1. freestanding polar orthorhombic (Pmn2_1) HfO₂ (101) slab with 6 cation layers, indexed on a 3.4 × 5.1 × 3.8 Å cell, with 1 × (F⁻ added on the positive face and O replaced by F on the negative face) per 26 Å² cell: one-shot HSE06 on r2SCAN+rVV10 orbitals and geometries (remark: not checked against measurements; includes the effect of the field from its faces' net charge; it may have no barrier to the lower form; only metastable) area-normalized excess energy ΔE/2A (average of both faces, relative to the crystal and free HF and H₂O at 0 K) 1.148 J/m^2, energy with respect to the bulk monoclinic (P21/c) phase and isolated HF and H₂O molecules at 0 K 448.4 meV per cation
2. gaseous Se(SH)2⁺, doublet, cation of: bis(sulfanyl)selenium: ωB97X-D3(BJ) distance from central Se to ligand S 2.139 Å, angle between two Se–S bonds 96 degrees
3. wurtzite ZnO in P63mc, vacancy of O next to a vacancy of O, charge +2, atom: Zn with 2 O at 1.95 to 1.96 Å and 3 Zn at 2.63 to 2.74 Å, 1.5 Å from the defect: r2SCAN (remark: the vacancy's electrons may be shared out unevenly) ground-state Bader charge of Zn 0.65 e, change in Zn Bader charge relative to the perfect crystal -0.62 e
4. monoclinic ZrO₂, space group P21/c, with Ti substituted on 9.38% of the cation sublattice, stress-free, one quasi-random Zr29Ti3O64 cell: HSE06 (remark: not checked against measurements) ε∞ (mean) 4.62